Cd2TeSe (space group P-4m2) by PET-OMAD-S (machine-learned potential) -> bulk elastic modulus 45 GPa
CoCu2Al (space group P4/mmm) by EAM (force field) (remark: doubtful: it relaxed to a cell whose proportions differ from the given one's by over 8%) -> bulk elastic modulus 86 GPa
c-BN, external pressure of 4 GPa by DFT (PBEsol) -> bulk elastic modulus 400 GPa; vs experiment: BN (cubic, F-43m) at ambient pressure: bulk modulus 369 GPa
rock-salt LiBr (space group Fm-3m), at 15 GPa by DFT (PBE) -> bulk elastic modulus 82 GPa; vs experiment: LiBr (Fm-3m) at ambient pressure: bulk modulus 24.7 GPa
rutile-type OsO<sub>2</sub> by PET-OMAD-S (machine-learned potential) -> bulk elastic modulus 289 GPa
β′-AgCd by DFT (PBEsol) -> bulk elastic modulus 97 GPa
HfNbC<sub>2</sub> (space group #123), 1/1 superlattice by PET-OMAD-S (machine-learned potential) -> bulk elastic modulus 254 GPa
wurtzite BeO (space group P63mc) by DFT (PBEsol) -> bulk elastic modulus 217 GPa; vs experiment: bulk modulus 240 GPa
GaAl<sub>2</sub>P<sub>3</sub> (space group #156) by PET-OMAD-S (machine-learned potential) -> bulk elastic modulus 81 GPa
zinc-blende GaN (space group F-43m) by DFT (PBEsol) -> bulk elastic modulus 188 GPa; vs experiment: GaN (hexagonal, P63mc): bulk modulus 188 GPa
B2 IrAl (space group #221) by DFT (PBE) -> bulk elastic modulus 232 GPa
YTlS<sub>2</sub> (space group #166) by PET-OMAD-S (machine-learned potential) -> bulk elastic modulus 50 GPa